{"formula": "CdFe2O4", "sg": "Fd-3m", "case": "temperature: 300, grain: 50", "xc": "Boltzmann equation in PET-OMat, on a structure that the potential relaxed and DFT didn't", "fractional contribution of the wave-like channel to κph at room temperature from the BTE using a machine-learning potential (MLP) [%]": 6.32, "4-phonon scattering normalised by total scattering for heat-transporting modes at room temperature (phonon Boltzmann equation, MLFF) [%]": 4.3, "MLIP-BTE mean free path Λ50 at 50% thermal conductivity accumulation at room temperature [nm]": 59.8, "lattice contribution to the a-axis thermal conductivity at room temperature (MLFF + BTE) [W/(m K)]": 9.51, "b-axis lattice thermal conductivity at room temperature (machine-learned interatomic potential, phonon BTE) [W/(m K)]": 9.51, "lattice contribution to the c-axis thermal conductivity at room temperature from Boltzmann transport theory with a machine learning potential (MLP) [W/(m K)]": 9.51}
{"formula": "CuLiO2", "sg": "C2/m", "case": "temperature: 300", "xc": "Boltzmann equation in PET-MAD, on a structure that the potential relaxed and DFT didn't", "fractional contribution of the wave-like channel to κph at room temperature from the BTE using a machine-learning potential (MLP) [%]": 2.52, "4-phonon scattering normalised by total scattering for heat-transporting modes at room temperature (phonon Boltzmann equation, MLFF) [%]": 15.4, "MLIP-BTE mean free path Λ50 at 50% thermal conductivity accumulation at room temperature [nm]": 12.9, "lattice contribution to the a-axis thermal conductivity at room temperature (MLFF + BTE) [W/(m K)]": 4.38, "b-axis lattice thermal conductivity at room temperature (machine-learned interatomic potential, phonon BTE) [W/(m K)]": 30.05, "lattice contribution to the c-axis thermal conductivity at room temperature from Boltzmann transport theory with a machine learning potential (MLP) [W/(m K)]": 4.99}
{"formula": "Os2ThP2", "sg": "Pnma", "case": "temperature: 300", "xc": "Boltzmann equation in PET-OMat, on a structure that the potential relaxed and DFT didn't", "fractional contribution of the wave-like channel to κph at room temperature from the BTE using a machine-learning potential (MLP) [%]": 1.41, "4-phonon scattering normalised by total scattering for heat-transporting modes at room temperature (phonon Boltzmann equation, MLFF) [%]": 10.1, "MLIP-BTE mean free path Λ50 at 50% thermal conductivity accumulation at room temperature [nm]": 46.1, "lattice contribution to the a-axis thermal conductivity at room temperature (MLFF + BTE) [W/(m K)]": 7.22, "b-axis lattice thermal conductivity at room temperature (machine-learned interatomic potential, phonon BTE) [W/(m K)]": 9.34, "lattice contribution to the c-axis thermal conductivity at room temperature from Boltzmann transport theory with a machine learning potential (MLP) [W/(m K)]": 6.33}
{"formula": "Na4Tl4Al6Si6O24BrF", "sg": "P23", "case": "temperature: 300", "xc": "Boltzmann equation in PET-MAD, on a structure that the potential relaxed and DFT didn't", "fractional contribution of the wave-like channel to κph at room temperature from the BTE using a machine-learning potential (MLP) [%]": 62.06, "4-phonon scattering normalised by total scattering for heat-transporting modes at room temperature (phonon Boltzmann equation, MLFF) [%]": 12.1, "MLIP-BTE mean free path Λ50 at 50% thermal conductivity accumulation at room temperature [nm]": 1.3, "lattice contribution to the a-axis thermal conductivity at room temperature (MLFF + BTE) [W/(m K)]": 1.01, "b-axis lattice thermal conductivity at room temperature (machine-learned interatomic potential, phonon BTE) [W/(m K)]": 1.01, "lattice contribution to the c-axis thermal conductivity at room temperature from Boltzmann transport theory with a machine learning potential (MLP) [W/(m K)]": 1.01}
{"formula": "CsKHfO3", "sg": "Pnma", "case": "temperature: 300", "xc": "Boltzmann equation in PET-MAD, on a structure that the potential relaxed and DFT didn't", "fractional contribution of the wave-like channel to κph at room temperature from the BTE using a machine-learning potential (MLP) [%]": 12.00, "4-phonon scattering normalised by total scattering for heat-transporting modes at room temperature (phonon Boltzmann equation, MLFF) [%]": 12.0, "MLIP-BTE mean free path Λ50 at 50% thermal conductivity accumulation at room temperature [nm]": 7.7, "lattice contribution to the a-axis thermal conductivity at room temperature (MLFF + BTE) [W/(m K)]": 1.04, "b-axis lattice thermal conductivity at room temperature (machine-learned interatomic potential, phonon BTE) [W/(m K)]": 1.14, "lattice contribution to the c-axis thermal conductivity at room temperature from Boltzmann transport theory with a machine learning potential (MLP) [W/(m K)]": 2.87}
{"formula": "NiPtO4", "sg": "P2/m", "case": "temperature: 300", "xc": "Boltzmann equation in PET-MAD, on a structure that the potential relaxed and DFT didn't", "fractional contribution of the wave-like channel to κph at room temperature from the BTE using a machine-learning potential (MLP) [%]": 0.35, "4-phonon scattering normalised by total scattering for heat-transporting modes at room temperature (phonon Boltzmann equation, MLFF) [%]": 3.4, "MLIP-BTE mean free path Λ50 at 50% thermal conductivity accumulation at room temperature [nm]": 72.5, "lattice contribution to the a-axis thermal conductivity at room temperature (MLFF + BTE) [W/(m K)]": 26.43, "b-axis lattice thermal conductivity at room temperature (machine-learned interatomic potential, phonon BTE) [W/(m K)]": 55.65, "lattice contribution to the c-axis thermal conductivity at room temperature from Boltzmann transport theory with a machine learning potential (MLP) [W/(m K)]": 29.48}
{"formula": "InZnSbTe", "sg": "R3m", "case": "temperature: 300", "xc": "Boltzmann equation in PET-MAD, on a structure that the potential relaxed and DFT didn't", "fractional contribution of the wave-like channel to κph at room temperature from the BTE using a machine-learning potential (MLP) [%]": 0.70, "4-phonon scattering normalised by total scattering for heat-transporting modes at room temperature (phonon Boltzmann equation, MLFF) [%]": 15.5, "MLIP-BTE mean free path Λ50 at 50% thermal conductivity accumulation at room temperature [nm]": 127.8, "lattice contribution to the a-axis thermal conductivity at room temperature (MLFF + BTE) [W/(m K)]": 8.71, "b-axis lattice thermal conductivity at room temperature (machine-learned interatomic potential, phonon BTE) [W/(m K)]": 8.71, "lattice contribution to the c-axis thermal conductivity at room temperature from Boltzmann transport theory with a machine learning potential (MLP) [W/(m K)]": 8.80}
{"formula": "ordered Hg0.5Zn0.5As2", "sg": "P41", "case": "temperature: 300", "xc": "Boltzmann equation in PET-MAD, on a structure that the potential relaxed and DFT didn't", "fractional contribution of the wave-like channel to κph at room temperature from the BTE using a machine-learning potential (MLP) [%]": 4.72, "4-phonon scattering normalised by total scattering for heat-transporting modes at room temperature (phonon Boltzmann equation, MLFF) [%]": 9.3, "MLIP-BTE mean free path Λ50 at 50% thermal conductivity accumulation at room temperature [nm]": 110.5, "lattice contribution to the a-axis thermal conductivity at room temperature (MLFF + BTE) [W/(m K)]": 2.15, "b-axis lattice thermal conductivity at room temperature (machine-learned interatomic potential, phonon BTE) [W/(m K)]": 2.15, "lattice contribution to the c-axis thermal conductivity at room temperature from Boltzmann transport theory with a machine learning potential (MLP) [W/(m K)]": 2.20}
{"formula": "Bi2Al2NaRbSb6", "sg": "Pmn21", "case": "temperature: 300", "xc": "Boltzmann equation in PET-MAD, on a structure that the potential relaxed and DFT didn't", "fractional contribution of the wave-like channel to κph at room temperature from the BTE using a machine-learning potential (MLP) [%]": 17.67, "4-phonon scattering normalised by total scattering for heat-transporting modes at room temperature (phonon Boltzmann equation, MLFF) [%]": 22.5, "MLIP-BTE mean free path Λ50 at 50% thermal conductivity accumulation at room temperature [nm]": 7.4, "lattice contribution to the a-axis thermal conductivity at room temperature (MLFF + BTE) [W/(m K)]": 1.01, "b-axis lattice thermal conductivity at room temperature (machine-learned interatomic potential, phonon BTE) [W/(m K)]": 0.29, "lattice contribution to the c-axis thermal conductivity at room temperature from Boltzmann transport theory with a machine learning potential (MLP) [W/(m K)]": 0.31}
{"formula": "SnInZnP3", "sg": "C222", "case": "temperature: 300", "xc": "Boltzmann equation in PET-MAD, on a structure that the potential relaxed and DFT didn't", "fractional contribution of the wave-like channel to κph at room temperature from the BTE using a machine-learning potential (MLP) [%]": 0.48, "4-phonon scattering normalised by total scattering for heat-transporting modes at room temperature (phonon Boltzmann equation, MLFF) [%]": 18.6, "MLIP-BTE mean free path Λ50 at 50% thermal conductivity accumulation at room temperature [nm]": 407.2, "lattice contribution to the a-axis thermal conductivity at room temperature (MLFF + BTE) [W/(m K)]": 30.17, "b-axis lattice thermal conductivity at room temperature (machine-learned interatomic potential, phonon BTE) [W/(m K)]": 35.50, "lattice contribution to the c-axis thermal conductivity at room temperature from Boltzmann transport theory with a machine learning potential (MLP) [W/(m K)]": 34.38}
{"formula": "AlYTeO6", "sg": "P312", "case": "temperature: 300", "xc": "Boltzmann equation in PET-MAD, on a structure that the potential relaxed and DFT didn't", "fractional contribution of the wave-like channel to κph at room temperature from the BTE using a machine-learning potential (MLP) [%]": 1.43, "4-phonon scattering normalised by total scattering for heat-transporting modes at room temperature (phonon Boltzmann equation, MLFF) [%]": 2.7, "MLIP-BTE mean free path Λ50 at 50% thermal conductivity accumulation at room temperature [nm]": 46.3, "lattice contribution to the a-axis thermal conductivity at room temperature (MLFF + BTE) [W/(m K)]": 13.49, "b-axis lattice thermal conductivity at room temperature (machine-learned interatomic potential, phonon BTE) [W/(m K)]": 13.49, "lattice contribution to the c-axis thermal conductivity at room temperature from Boltzmann transport theory with a machine learning potential (MLP) [W/(m K)]": 11.21}
{"formula": "tetracalcium trialuminate", "sg": "I-43m", "case": "temperature: 300", "xc": "Boltzmann equation in PET-MAD, on a structure that the potential relaxed and DFT didn't", "fractional contribution of the wave-like channel to κph at room temperature from the BTE using a machine-learning potential (MLP) [%]": 10.52, "4-phonon scattering normalised by total scattering for heat-transporting modes at room temperature (phonon Boltzmann equation, MLFF) [%]": 6.4, "MLIP-BTE mean free path Λ50 at 50% thermal conductivity accumulation at room temperature [nm]": 34.0, "lattice contribution to the a-axis thermal conductivity at room temperature (MLFF + BTE) [W/(m K)]": 5.19, "b-axis lattice thermal conductivity at room temperature (machine-learned interatomic potential, phonon BTE) [W/(m K)]": 5.19, "lattice contribution to the c-axis thermal conductivity at room temperature from Boltzmann transport theory with a machine learning potential (MLP) [W/(m K)]": 5.19}
{"formula": "K4Na3LiSi8", "sg": "P21/c", "case": "temperature: 300", "xc": "Boltzmann equation in PET-MAD, on a structure that the potential relaxed and DFT didn't", "fractional contribution of the wave-like channel to κph at room temperature from the BTE using a machine-learning potential (MLP) [%]": 53.00, "4-phonon scattering normalised by total scattering for heat-transporting modes at room temperature (phonon Boltzmann equation, MLFF) [%]": 10.0, "MLIP-BTE mean free path Λ50 at 50% thermal conductivity accumulation at room temperature [nm]": 5.1, "lattice contribution to the a-axis thermal conductivity at room temperature (MLFF + BTE) [W/(m K)]": 0.46, "b-axis lattice thermal conductivity at room temperature (machine-learned interatomic potential, phonon BTE) [W/(m K)]": 0.47, "lattice contribution to the c-axis thermal conductivity at room temperature from Boltzmann transport theory with a machine learning potential (MLP) [W/(m K)]": 0.53}
{"formula": "BiBaLi", "sg": "Pnma", "case": "temperature: 300", "xc": "Boltzmann equation in PET-MAD, on a structure that the potential relaxed and DFT didn't", "fractional contribution of the wave-like channel to κph at room temperature from the BTE using a machine-learning potential (MLP) [%]": 3.00, "4-phonon scattering normalised by total scattering for heat-transporting modes at room temperature (phonon Boltzmann equation, MLFF) [%]": 21.2, "MLIP-BTE mean free path Λ50 at 50% thermal conductivity accumulation at room temperature [nm]": 22.6, "lattice contribution to the a-axis thermal conductivity at room temperature (MLFF + BTE) [W/(m K)]": 2.23, "b-axis lattice thermal conductivity at room temperature (machine-learned interatomic potential, phonon BTE) [W/(m K)]": 2.51, "lattice contribution to the c-axis thermal conductivity at room temperature from Boltzmann transport theory with a machine learning potential (MLP) [W/(m K)]": 1.56}
{"formula": "CuY3O6", "sg": "P-1", "case": "temperature: 300", "xc": "Boltzmann equation in PET-OMat, on a structure that the potential relaxed and DFT didn't", "fractional contribution of the wave-like channel to κph at room temperature from the BTE using a machine-learning potential (MLP) [%]": 7.35, "4-phonon scattering normalised by total scattering for heat-transporting modes at room temperature (phonon Boltzmann equation, MLFF) [%]": 5.5, "MLIP-BTE mean free path Λ50 at 50% thermal conductivity accumulation at room temperature [nm]": 44.6, "lattice contribution to the a-axis thermal conductivity at room temperature (MLFF + BTE) [W/(m K)]": 6.24, "b-axis lattice thermal conductivity at room temperature (machine-learned interatomic potential, phonon BTE) [W/(m K)]": 5.66, "lattice contribution to the c-axis thermal conductivity at room temperature from Boltzmann transport theory with a machine learning potential (MLP) [W/(m K)]": 5.24}
{"formula": "SnZnO2F2", "sg": "Cmmm", "case": "temperature: 300, grain: 20", "xc": "Boltzmann equation in PET-MAD, on a structure that the potential relaxed and DFT didn't", "fractional contribution of the wave-like channel to κph at room temperature from the BTE using a machine-learning potential (MLP) [%]": 2.36, "4-phonon scattering normalised by total scattering for heat-transporting modes at room temperature (phonon Boltzmann equation, MLFF) [%]": 11.7, "MLIP-BTE mean free path Λ50 at 50% thermal conductivity accumulation at room temperature [nm]": 27.3, "lattice contribution to the a-axis thermal conductivity at room temperature (MLFF + BTE) [W/(m K)]": 11.12, "b-axis lattice thermal conductivity at room temperature (machine-learned interatomic potential, phonon BTE) [W/(m K)]": 6.70, "lattice contribution to the c-axis thermal conductivity at room temperature from Boltzmann transport theory with a machine learning potential (MLP) [W/(m K)]": 13.79}